Formula, Symmetry, System, Method, IP [eV]
CaBi2O4(110) surface, C2/m, t_film = 13.3 Å, r²SCAN+D3(BJ)-ATM, 5.86
double perovskite LiLa2NbO6(010) surface, -, t_film = 8.6 Å, HSE06, 6.32
Mg2Cd2HgTe5, Imm2, "(100) surface, 9.2 Å film", MS0, 5.60
GaB3N3P, P3m1, "(11-20) surface, 4.3 Å film", r2SCAN, 5.21
Ba2Se3(110) surface, I4_1md, t_film = 10.7 Å, r2SCAN, 4.88
Cs2MgCl4(100) surface, I4/mmm, t_film = 10.1 Å, MVS, 6.11
Au5BiS4(100) surface, P-1, t_film = 8.1 Å, r2SCAN, 5.40
HfZrSSe3, -, two-dimensional crystal, PBEsol, 5.64
Cd5SSe2Te2(010) surface, Cm, t_film = 6.6 Å, PBEsol, 5.48
CaSn2Te3, -, "(001)-oriented film, approximately 13 Å thick, {110} in cubic notation, with selenium replacing the outermost tellurium", optB88-vdW, 5.35
Hf2SnSe6, P-31m, "two-dimensional crystal, 1-layer", r²SCAN+D3(BJ), 6.14
Al2BP2As(11-20) surface, P3m1, t_film = 3.7 Å, TPSS, 5.63
NaSbS2, -, "(001) film, about 11 Å thick, with Li for the outermost Na", PBEsol, 5.00
Li3Ba2TaN4(001) surface, C2/c, t_film = 9.6 Å, HSE06, 2.73
palladium(II) selenite, C2/m, "two-dimensional crystal, 3 ML", rVV10, 5.11
Pb5S4Te(100) surface, Immm, t_film = 8.5 Å, vdW-DF3-opt1, 4.37